EAM (force field) predicts that TaW2Mo5 in I4/mmm has a lowest optical phonon at the zone centre (negative if imaginary) of 119.3 cm⁻¹.

r²SCAN+D3(BJ) gives Hf2Se4SnTe2 in #12 a calculated band gap of 0.00 eV.

optB86b-vdW gives IrPt10Rh in #139 (external pressure of 4.5 GPa) a density of states within about 0.4 eV of the Fermi level of 1.482 states/eV per atom.

Measurements on Hf2Si (I4/mcm) find a formation enthalpy of -190 kJ/mol (298 K). r²SCAN+SOC predicts that Hf2Si in #140 has a formation energy of -0.79 eV/atom.

GFN1-xTB (tight binding) predicts that CrNb6 in #12 (uniaxial strain ∥ [100]: -1%) has a volume of 17.4 Å³/atom.

Experimentally, unstrained Ga2O3 (C2/m) has a refractive index of 1.92 (at 589 nm). Experimentally, unstrained Ga2O3 (β, C2/m) has an electronic permittivity of 3.57. r2SCAN predicts that monoclinic Ga2O3 (+1.5% (010) biaxial strain) has a lowest optical phonon at the zone centre (negative if imaginary) of 110.2 cm⁻¹, a mean electronic relative permittivity of 3.812 and a long-wavelength refractive index (mean over directions) of 1.952.

r2SCAN predicts that V3W5 in #229 (-0.75% (110) biaxial strain) has a density of states within about 0.2 eV of the Fermi level of 0.541 states/eV per atom, an energy relative to the unstrained cell of 2.246 meV/atom and a mean in-plane stress, positive in tension of -3.213 GPa.

HISS gives Mg6LaSc in P4/mmm a density of states within about 0.2 eV of the Fermi level of 0.409 states/eV per atom.